First-principles data

At the r2SCAN+rVV10 level, CrMoSe2S2 in P-6m2, #187 (at 600 K) shows a lattice thermal conductivity (κl) along [100] of 30 W/m·K, a b-axis lattice thermal conductivity of 30 W/m·K and a κL along c of 0.75 W/m·K.